At the HSE06 level, CsHgOF [Cmc21] shows a magnetization M of 0.00 μ_B/atom.
At the r2SCAN level, KMn3O6 [Cmcm, No. 63] shows a formation energy per atom of -2.08 eV/atom.